Calculated properties

formula, system, theory, remark, vibrational frequency in the harmonic approximation [cm^-1]
"SiO₂ (amorphous, surface OH: 4.1 nm⁻²)", "band of the twist of CH2 bonded to C and N (mixed with the rock of CH3 bonded to C; the lower in wavenumber of 2 such; one mode per cell) at the reacting site before the step O-H* + (O)2Hf(NEtMe)2* → (O)3Hf(NEtMe)* + HNEtMe (earlier: Hf(NEtMe)4 binds at O-H and loses NEtMe as HNEtMe, then the grafted group loses NEtMe as HNEtMe to another O-H), lateral cell size 1.5 nm²", PBEsol, "such values missed their lab check in r2SCAN+rVV10; one small patch, and a learned potential made the glass", 1229
β-Si3N4(0001) with 6.0 NH2 and 6.0 NH per nm², "gain peak (mostly the N-H stretch of hydrogen-bonded NH bonded to two B and Si) in the infrared difference spectrum (after less before, reacting groups only, field normal to the surface, 20 cm-1 line width) of the step N-H* + B2H6 → N-B2H5* + H2, 1.5 nm² cell", r2SCAN+rVV10, such values missed their lab check in r2SCAN+rVV10; the product may have lower forms, 3143